Zn2ZrSc in P4/mmm by PBEsol → K0 99 GPa
cubic perovskite MgKF3 by AFQMC → K0 79 GPa; vs expt.: bulk modulus 75 GPa (cubic perovskite, adiabatic)
Tl2HSBr in P21/m by PBEsol → K0 18 GPa
In2NiRh in Fm-3m by PET-OMat-S (machine-learned potential) → K0 128 GPa
AuK2F in R-3m by SevenNet-l3i5 (machine-learned potential) → K0 10 GPa
Sc4SbS4 in I4/m by SevenNet-0 (machine-learned potential) → K0 66 GPa
AlGa2In3Sb6 in P3m1 by PET-MAD-S 1.6 (machine-learned potential) → K0 46 GPa
ZnCoBa2N in P4/mmm by SevenNet-l3i5 (machine-learned potential) → K0 43 GPa
Zn5MgS5Se in P3m1 by PET-MAD-S 1.6 (machine-learned potential) → K0 69 GPa
Mo4W2TaTi in P4/mmm by EAM (force field) → K0 253 GPa
Cd2Zn2Se3Te in C2 by MACE-MPA-0 (machine-learned potential) → K0 45 GPa
Zr2CS in R3m by PET-OMat-S (machine-learned potential) → K0 163 GPa; vs expt.: Zr2CS (MAX 211): bulk modulus 186 GPa (anvil cell compression)
Al3WTi2 in R-3m by PBEsol → K0 145 GPa
Ge5Se6 in C2/m by PBEsol → K0 52 GPa
Ni2PdRuSi8 in P4/mmm by PBEsol → K0 165 GPa
Nb2TaZr in Fm-3m by PET-OMAD-S (machine-learned potential) → K0 133 GPa